{"compound": "gallium selenide (GaSe)", "system": "atomically thin sheet", "method": "DFT-LDA", "electron affinity [eV]": 3.87}
{"compound": "WSSe", "system": "atomically thin sheet, bilayer, 180° twist, S on top of Se", "method": "HSE06 hybrid DFT", "remark": "doubtful", "electron affinity [eV]": 3.12}
{"compound": "Sb₂Se₂Te", "system": "atomically thin sheet, bilayer, parallel stacking, Se over Se", "method": "PBE+D3(BJ)", "remark": "doubtful", "electron affinity [eV]": 4.22}
{"compound": "SnSSe", "system": "atomically thin sheet, two monolayers stacked with a 180° twist, selenium above selenium", "method": "PBEsol+D3(BJ)+SOC", "remark": "doubtful", "electron affinity [eV]": 5.57}
{"compound": "tungsten disulfide (WS₂)", "system": "atomically thin sheet, bilayer, 180° twist, S on top of W", "method": "PW91", "electron affinity [eV]": 3.97}
{"compound": "InTe", "system": "sheet", "method": "PBE+D3(BJ)", "electron affinity [eV]": 3.80}
{"compound": "tungsten ditelluride (WTe₂)", "system": "atomically thin sheet, 2L, θ = 180°, Te-over-hollow registry", "method": "HSE06@PBE", "remark": "doubtful: the step to a band edge, which was taken from another method's bands, may not hold here", "electron affinity [eV]": 3.23}
{"compound": "molybdenum ditelluride (MoTe₂)", "system": "atomically thin sheet, 2L, θ = 180°, Te-over-hollow registry", "method": "optB86b-vdW", "electron affinity [eV]": 3.99}
{"compound": "gallium(II) sulfide (GaS)", "system": "atomically thin sheet, 2L, θ = 180°, S-over-hollow registry", "method": "HSE06+D3(BJ)", "electron affinity [eV]": 3.61}
{"compound": "molybdenum disulfide (MoS₂)", "system": "atomically thin sheet, two stacked monolayers, same orientation, sulfur over hollow sites", "method": "rev-vdW-DF2", "remark": "doubtful", "electron affinity [eV]": 4.37}
{"compound": "In2SeS", "system": "sheet, two layers, parallel, S over Se", "method": "PBE+D3(BJ)", "remark": "doubtful", "electron affinity [eV]": 4.38}
{"compound": "BiSbSe₂Te", "system": "atomically thin sheet, two monolayers stacked with a 180° twist, selenium above selenium", "method": "PBE+D3(BJ)", "electron affinity [eV]": 4.67}
{"compound": "MoSSe", "system": "sheet, two layers, parallel, Se over a hollow", "method": "DFT (PBEsol)", "remark": "doubtful", "electron affinity [eV]": 4.98}
{"compound": "PtSSe", "system": "sheet, two layers, parallel, S over Se", "method": "DFT (PBE)", "remark": "doubtful", "electron affinity [eV]": 4.05}
{"compound": "HfSe2", "system": "sheet, two layers, parallel, Se over a deeper Se", "method": "DFT (PBE)", "electron affinity [eV]": 5.00}
{"compound": "ordered In₀.₅Ga₀.₅Te", "system": "atomically thin sheet", "method": "PBEsol+D3(BJ)", "remark": "doubtful", "electron affinity [eV]": 3.74}
{"compound": "ordered GaTe₀.₅Se₀.₅", "system": "atomically thin sheet", "method": "DFT-LDA", "remark": "doubtful", "electron affinity [eV]": 4.29}
{"compound": "ordered In₀.₅Ga₀.₅S", "system": "atomically thin sheet, two stacked monolayers, same orientation, sulfur over hollow sites", "method": "rev-vdW-DF2", "remark": "doubtful", "electron affinity [eV]": 5.19}
{"compound": "cadmium fluoride (CdF₂)", "system": "atomically thin sheet, bilayer, 180° twist, F on top of Cd", "method": "DFT-LDA", "remark": "doubtful", "electron affinity [eV]": 5.83}
{"compound": "tungsten diselenide (WSe₂)", "system": "atomically thin sheet", "method": "r²SCAN+rVV10", "electron affinity [eV]": 3.53}
{"compound": "GaScS₃", "system": "atomically thin sheet", "method": "HSE06 hybrid DFT", "remark": "doubtful", "electron affinity [eV]": 3.46}
{"compound": "Hf₂N₂IBr", "system": "atomically thin sheet, 2L, parallel, top-layer I over bottom-layer Br", "method": "HSE06@PBE", "remark": "doubtful", "electron affinity [eV]": 4.29}
{"compound": "indium monoselenide (InSe)", "system": "atomically thin sheet, two monolayers stacked with a 180° twist, selenium above selenium", "method": "DFT (PBEsol)", "electron affinity [eV]": 4.40}
{"compound": "HgPbTe₂", "system": "atomically thin sheet, bilayer, parallel stacking, Te over Te", "method": "DFT-LDA", "remark": "doubtful", "electron affinity [eV]": 4.99}
{"compound": "BiSbSTe₂", "system": "atomically thin sheet, 2L, parallel, top-layer Te over bottom-layer Sb", "method": "PBE+D3(BJ)", "remark": "doubtful", "electron affinity [eV]": 5.41}
{"compound": "BiSnSbTe₄", "system": "atomically thin sheet, 2L, parallel, top-layer Te over bottom-layer Bi", "method": "rev-vdW-DF2", "remark": "doubtful", "electron affinity [eV]": 4.55}
{"compound": "ordered AlSe₀.₅S₀.₅", "system": "atomically thin sheet", "method": "PBE+D3(BJ)", "remark": "doubtful", "electron affinity [eV]": 4.01}
{"compound": "indium monosulfide (InS)", "system": "atomically thin sheet, 2L, θ = 180°, S-over-hollow registry", "method": "r²SCAN+D3(BJ)", "electron affinity [eV]": 4.63}
{"compound": "antimony selenide (Sb₂Se₃)", "system": "atomically thin sheet, bilayer, 180° twist, Se above subsurface Se", "method": "revPBE+D3(BJ)", "electron affinity [eV]": 4.69}
{"compound": "AsSbSe₂Te", "system": "atomically thin sheet, 2L, parallel, top-layer Se over bottom-layer As", "method": "HSE06@PBE", "remark": "doubtful", "electron affinity [eV]": 4.53}
{"compound": "bismuth telluride (Bi₂Te₃)", "system": "atomically thin sheet, bilayer, parallel stacking, Te over Te", "method": "PBE+D3(BJ)", "electron affinity [eV]": 4.31}
{"compound": "GeSc2Se2Te2", "system": "sheet", "method": "rev-vdW-DF2", "remark": "doubtful", "electron affinity [eV]": 5.23}